Simulation summary

Task: estimate the ωB97M-V//ωB97X-D3(BJ) result for gaseous SnCl(NH2) (name: amidochlorotin).
Answer: Sn 5s component of the MO emptied upon vertical ionization 34 %, Cl 3p component of the MO emptied upon vertical ionization 27 %, Sn 5p component of the MO emptied upon vertical ionization 24 %, N 2p component of the MO emptied upon vertical ionization 9 % and RMS radius of the orbital vacated by vertical ionization 2.0 Å

Q: What does ωB97M-V//ωB97X-D3(BJ) give for gaseous Sn(dmamp)2 (name: bis(1-dimethylamino-2-methyl-2-propoxo)tin)?
A: The Sn 5s component of the MO emptied upon vertical ionization is 26 %, the Sn 5p component of the MO emptied upon vertical ionization is 26 %, the O 2p component of the MO emptied upon vertical ionization is 18 %, the N 2p component of the MO emptied upon vertical ionization is 14 %, the C 2p component of the MO emptied upon vertical ionization is 7 % and the RMS radius of the orbital vacated by vertical ionization is 2.2 Å.

Task: estimate the ωB97M-V//ωB97X-D3(BJ) result for gaseous SnCl(OH) (name: chloro(hydroxo)tin).
Answer: Sn 5s component of the MO emptied upon vertical ionization 32 %, Cl 3p component of the MO emptied upon vertical ionization 30 %, Sn 5p component of the MO emptied upon vertical ionization 20 %, O 2p component of the MO emptied upon vertical ionization 14 % and RMS radius of the orbital vacated by vertical ionization 2.0 Å